crystal & space group & method & remark & net magnetization [μB/atom] \\
\hline
RbK₃Cl₄ & Im3̄m, No. 229 & PBE0 & - & 0.00 \\
magnesium metaborate & Pc, No. 7 & r²SCAN & - & 0.00 \\
RbCr₂F₆ & C2/m, No. 12 & r²SCAN+U & the magnetic order is undecided & 0.44 \\
K₂CaC₄ & P4₂/nnm, No. 134 & r²SCAN & - & 0.00 \\
Ba₄NI₅ & I222, No. 23 & r²SCAN+rVV10 & - & 0.00 \\
NaCu3I4 & P-43m & r²SCAN+rVV10 & - & 0.00 \\
TlYbI₃ & Cmcm, No. 63 & GGA-PBE & - & 0.00 \\
LiCrVTe₃ & R3c, No. 161 & r²SCAN+rVV10 & - & 1.00 \\
NbFe₄Si₂ & P4₂/mnm, No. 136 & r²SCAN & - & 1.33 \\
Rb₂Ac₂ZnTe₅ & Cmcm, No. 63 & r²SCAN+rVV10 & - & 0.00 \\
Na2SiS3 & Cmc21 & r²SCAN & - & 0.00 \\
WCoP₂ & P6₃/mmc, No. 194 & GGA-PBE & - & 0.00 \\
LiCrB₄ & P6/mmm, No. 191 & r²SCAN & - & 0.00 \\
strontium pyrotantalate & Cmcm, No. 63 & HSE06 & - & 0.00 \\
PtBTe₃ & R3̄, No. 148 & HSE06+D3 & - & 0.00 \\
NaRh₆As₄ & P6̄m2, No. 187 & r²SCAN & - & 0.00 \\